Calculated properties

[DFT-r2SCAN] Gd5Lu3O12 (I212121): average Bader volume per Gd atom = 15.2 Å3, average Bader volume per Lu atom = 12.5 Å3, average Bader volume per O atom = 15.6 Å3